Simulation summary

Task: estimate the HSE06 on r2SCAN geometries result for an O atom (of a hydroxyl; neighbours In at 2.17 Å (which has 5 O), In at 2.20 Å (6 O), In at 2.31 Å (6 O); H at 0.971 Å; 0.97 Å from the defect) at interstitial H (charge -1; as a hydroxyl; nearest metals In at 2.5 Å, In at 2.6 Å, In at 2.8 Å, In at 2.8 Å and Zn at 3.4 Å) in In-Ga-Zn oxide (amorphous, 10:1:1 metal atomic ratio) (remark: such values missed their lab check; a learned potential made the glass; it may ionize in a larger cell; metals trap two of the electrons, and in HSE06 such forms are almost never as stable as charge +1).
Answer: NQCC C_Q for ¹⁷O -6.52 MHz and asymmetry parameter of the nuclear quadrupole interaction 0.16

Q: What does HSE06 on r2SCAN geometries give for an O atom (bonded to 3 In and 1 Zn; 3.84 Å from the defect) at interstitial H (charge -1; as a hydroxyl; nearest metals Zn at 2.6 Å, In at 2.8 Å, In at 2.9 Å, In at 3.1 Å and In at 3.1 Å) in In-Ga-Zn oxide (amorphous, 5:1:3 metal atomic ratio) (remark: such values missed their lab check; a learned potential made the glass; metals trap two of the electrons, and in HSE06 such forms are almost never as stable as charge +1; includes a lasting rearrangement of the glass)?
A: The NQCC C_Q for ¹⁷O is 3.30 MHz.

Task: estimate the LAK on r2SCAN geometries result for an O atom (bonded to 3 In; 3.00 Å from the defect) at interstitial H (charge -1; as H on metal; nearest metals In at 1.8 Å, Zn at 2.7 Å, Zn at 2.7 Å, Ga at 2.9 Å and Ga at 3.3 Å) in low-density a-InGaZnO4 model with ρ = 5.24 g·cm⁻³ (remark: such values missed their lab check; a learned potential made the glass; usually not the lowest form at this charge).
Answer: NQCC C_Q for ¹⁷O 6.08 MHz

Q: What does LAK on r2SCAN geometries give for an O atom (bonded to 2 In and 1 Ga at 1.84 to 2.20 Å) in indium gallium oxide (amorphous, 3 In per 1 Ga) (melt-quench model no. 3, without defects) (remark: such values missed their lab check; a learned potential made the glass)?
A: The NQCC C_Q for ¹⁷O is 5.53 MHz.

Task: estimate the HSE06 on r2SCAN geometries result for an O atom (bonded to 3 In and 1 Zn; 3.74 Å from the defect) at an O vacancy holding two H (charge 0; as two H on metals; the missing O was bonded to 1 In and 3 Zn; nearest metals Zn at 1.9 Å, Zn at 1.9 Å, In at 2.1 Å, Zn at 2.2 Å and In at 3.6 Å) in amorphous In-Ga-Zn oxide (In:Ga:Zn = 5:1:6) (remark: such values missed their lab check; a learned potential made the glass; the sign means little, as η is near 1).
Answer: NQCC C_Q for ¹⁷O -1.77 MHz

Q: What does r2SCAN with semicore states give for an O atom (bonded to 1 In and 2 Ga at 1.83 to 2.05 Å) in indium gallium oxide (amorphous, 1 In per 1 Ga) (melt-quench model no. 4, without defects) (remark: such values missed their lab check; a learned potential made the glass)?
A: The NQCC C_Q for ¹⁷O is 5.87 MHz.

Q: What does r²SCAN give for an O atom (bonded to 4 In; 3.88 Å from the defect) at an O vacancy holding two H (charge 0; as two H on metals; the missing O was bonded to 4 In; nearest metals In at 2.1 Å, In at 2.4 Å, In at 2.7 Å, In at 2.8 Å and In at 3.5 Å) in In2O3 (amorphous) (remark: such values missed their lab check; a learned potential made the glass; includes a lasting rearrangement of the glass)?
A: The NQCC C_Q for ¹⁷O is -2.05 MHz and the asymmetry parameter of the nuclear quadrupole interaction is 0.41.

Q: What does r²SCAN give for an O atom (bonded to 1 Ga and 2 Zn; 3.88 Å from the defect) at an O vacancy (charge +2; the missing O was bonded to 2 In and 2 Zn; nearest metals Zn at 2.0 Å, In at 2.4 Å, In at 2.4 Å, Zn at 3.0 Å and Ga at 3.4 Å) in In-Ga-Zn oxide (amorphous, 1:1:2 metal atomic ratio) (remark: such values missed their lab check; a learned potential made the glass; includes a lasting rearrangement of the glass)?
A: The NQCC C_Q for ¹⁷O is 4.78 MHz and the asymmetry parameter of the nuclear quadrupole interaction is 0.35.

Task: estimate the LAK on r2SCAN geometries result for an O atom (bonded to 4 In; 2.70 Å from the defect) at an O vacancy holding one H (charge +1; as H on metal; the missing O was bonded to 3 In and 1 Zn; nearest metals In at 2.1 Å, In at 2.3 Å, Zn at 2.4 Å, In at 2.7 Å and Zn at 3.1 Å) in In-Ga-Zn oxide (amorphous, 4:2:3 metal atomic ratio) (remark: such values missed their lab check; a learned potential made the glass).
Answer: NQCC C_Q for ¹⁷O -3.69 MHz

Q: What does r2SCAN with semicore states give for an O atom (bonded to 3 In and 1 Zn at 2.02 to 2.25 Å) in In-Ga-Zn oxide (amorphous, 4:1:1 metal atomic ratio) (melt-quench model no. 4, without defects) (remark: such values missed their lab check; a learned potential made the glass)?
A: The NQCC C_Q for ¹⁷O is 1.48 MHz.

Task: estimate the LAK on r2SCAN geometries result for an O atom (bonded to 2 In and 1 Zn; 3.25 Å from the defect) at an O vacancy (charge 0; the missing O was bonded to 2 In and 1 Zn; nearest metals In at 1.7 Å, Zn at 2.0 Å, In at 2.2 Å, In at 3.1 Å and Zn at 3.8 Å) in indium zinc oxide (amorphous, 1 In per 1 Zn) (remark: such values missed their lab check; a learned potential made the glass).
Answer: NQCC C_Q for ¹⁷O 2.42 MHz

Task: estimate the HSE06 on r2SCAN geometries result for an O atom (bonded to 3 In; 3.32 Å from the defect) at an O vacancy holding one H (charge +1; as H on metal; the missing O was bonded to 2 In and 2 Zn; nearest metals Zn at 2.0 Å, In at 2.2 Å, In at 2.2 Å, Zn at 2.5 Å and Zn at 3.5 Å) in In-Ga-Zn oxide (amorphous, 2:1:1 metal atomic ratio) (remark: such values missed their lab check; a learned potential made the glass).
Answer: NQCC C_Q for ¹⁷O 4.54 MHz